## SrLiBi (space group #187)
MVS results
computed E$_{gap}$: 0.8 eV

## CdPt$_2$In (space group #25)
HISS results
computed E$_{gap}$: 0.0 eV

## zinc-blende GaSb (space group F-43m), at 2 GPa
HSE06 hybrid DFT results
computed E$_{gap}$: 1.0 eV
experiment: GaSb (zincblende, F-43m) at ambient pressure: band gap 0.67 eV (300 K)

## LaSc$_2$InN$_4$ (space group #139)
GW (G0W0 from HSE06) results
computed E$_{gap}$: 1.0 eV

## Lu4S4TeSe (space group C2/m)
HSE06 hybrid DFT results
computed E$_{gap}$: 2.5 eV

## CdI2-type nickel dioxide, +1.5% axial strain in the [1$\bar{1}$00] direction
HSE06+D3(BJ) results
computed E$_{gap}$: 2.2 eV

## Sc3GeSe2 (space group Immm)
HSE06 hybrid DFT results
computed E$_{gap}$: 0.0 eV

## HfZrPt$_2$Ga$_4$ (space group #38), 4 GPa
DFT-LDA results
computed E$_{gap}$: 0.0 eV